formula & symmetry & system & method & remark & result \\
\hline
BeLiAgGeS4 & I-4 & - & CAM-B3LYP+SOC & - & elastic constant C33 94.84 GPa; elastic constant C44 32.91 GPa; Poisson's ratio (Hill average) 0.285; longitudinal speed of sound in a polycrystal 5.399 km/s; transverse speed of sound in a polycrystal 2.961 km/s; elastic Debye temperature 367.0 K \\
HfWS2Se2 & C2/m & in the HfTiS2Se2 lattice & r2SCAN+rVV10 & - & lowest optical phonon at the zone centre (negative if imaginary) 38.21 cm⁻¹ \\
InGa5As6 & P31m & ε = +3% along [11-20], all other strain components zero & HSE06 & - & mean distance to the nearest neighbour 2.491 Å; shortest distance from As to its first shell of neighbours 2.462 Å; longest distance from As to its first shell of neighbours 2.657 Å \\
NbWMoO9 & P3m1 & - & PET-OMat-S (machine-learned potential) & - & shear modulus (Hill average) 39.92 GPa; Young's modulus (Hill average) 109.6 GPa; elastic constant C11 209.8 GPa; elastic constant C12 114.7 GPa; elastic constant C13 110.7 GPa; elastic constant C33 200.1 GPa \\
ordered In0.25Ga0.75P0.25Sb0.75 & P3m1 & uniaxial strain ε = -2% along [1-100] & PET-OMAD-S (machine-learned potential) & without LO-TO splitting & top optical phonon 305 cm⁻¹ \\
Ba2SrB2O6 & C2/m & - & SevenNet-0 (machine-learned potential) & - & bulk modulus 67 GPa \\
Y2RuNiZn & Imm2 & ε_biax = +1% in the (001) plane & r²SCAN & - & lowest optical phonon at the zone centre (negative if imaginary) 85.95 cm⁻¹ \\
ordered Mg0.25Zn0.75S0.5Te0.5 & C2 & ε = +1.6% along [100], all other strain components zero & GW (G₀W₀@r2SCAN) & - & computed band gap 2.9 eV \\